threefold-coordinated N with a dangling bond (bonded to three Ga) near the Al2SiO5/GaN(0001) interface, 1.1 Å into the GaN from interface 2, the N face, (000-1), of GaN against Al2SiO5, total charge 0, reaction: among the atoms of N• + H2, a step that breaks N-H and forms N-H | LC-ωPBE + transition-state theory with a kT/h prefactor (remark: one path at one site in one model; a more direct path may be much lower; the dangling bond's spin starts on another atom; not checked against measurements) | decadic logarithm of the forward rate constant in 1/s, corrected for zero-point energy, at 125 °C: 3.0 | decadic logarithm of the forward rate constant in 1/s, corrected for zero-point energy, at 400 °C: 7.3 | base-10 logarithm of the reverse rate constant (s⁻¹) including zero-point energy at 125 °C: 3.0 | base-10 logarithm of the reverse rate constant (s⁻¹) including zero-point energy at 400 °C: 7.3
gaseous trimethylborane (BMe3), B atom (bonded to 3 C), isolated molecule | r2SCAN ΔSCF on r2SCAN+rVV10 geometries | B 1s ionization potential (IP, relative to vacuum, aligned to one experimental line): 195.92 eV | ΔEB(B 1s) relative to B bound to 3 Cl in BCl3(g): -4.06 eV | ΔBE_initial(B 1s) vs. B bonded to 3 Cl in BCl3(g): -4.73 eV | B 1s core-level shift minus its initial-state part, relative to B bonded to 3 Cl in gas-phase BCl3: 0.67 eV
a-SiO2 with a surface OH coverage of 4.1 per nm², reaction OH* + APTES → C9H22NO3Si* + H2O (APTES = (3-aminopropyl)triethoxysilane), A = 1.45 nm² per cell | r2SCAN+rVV10 (remark: one patch of a glass that a learned potential made; the slab has a lower form) | length of the new Si-N bond in the product: 1.68 Å
clean Ir(111), N atom (bonded to 2 H and C, and to Ir of the surface) of intact adsorbed aniline, θ = 0.98 nm⁻² | r2SCAN ΔSCF on r2SCAN+rVV10 geometries (remark: its lab check passed, but had no case like this) | N 1s BE (vs. EF, one-point calibration to experiment): 400.32 eV